A substitutional zirconium impurity at the platinum site ($\mathrm{Zr_{Pt}}$) in pyrite PtN$_{2}$ (1 in every 8 substituted) was studied in r²SCAN, where its length of lattice vector a equals 4.879 Å, its average distance from the dopant site to its 6 nearest neighbors equals 2.208 Å and its per-atom volume change ΔV/V$_{0}$ equals 3.151 %.
HfAuIn intermetallic [Cmcm] was studied in r²SCAN, where its length of lattice vector a equals 3.428 Å, its lattice parameter b equals 22.11 Å and its unit-cell parameter c equals 3.410 Å.
Mn substituting for Ni in Ca2NiWO6 [P21/c] (1 in 4) was studied in HSE, where its length of lattice vector a equals 5.403 Å, its lattice parameter b equals 5.576 Å, its unit-cell parameter c equals 9.387 Å, its average distance from the dopant site to its 6 nearest neighbors equals 2.131 Å and its per-atom volume change ΔV/V$_{0}$ equals 1.219 %.
Within GGA-PBEsol, InAu2SbBi2 [R3m] is found to have a length of lattice vector a of 4.716 Å, a unit-cell parameter c of 24.65 Å, a mass per unit volume of 11.00 g/cc, a mean NN distance of 2.899 Å and a shortest interatomic contact of 2.843 Å.